DFT-PBEsol predicts that Sc5Ga3N8 [C222] has a calculated bandgap energy of 1.00 eV.

GW (G0W0 from r²SCAN) predicts that monoclinic Ca5MgSTe5 [Cm] (+1.5% biaxial strain in the (100) plane, other dimensions held) has a calculated bandgap energy of 3.24 eV.

HSE12 gives cubic BiTe [F-43m] a calculated bandgap energy of 0.00 eV.

hybrid DFT (HSE06) gives rhombohedral Ru2Sb3 [R-3c] (on the lattice of Fe2Sb3) a calculated bandgap energy of 0.00 eV.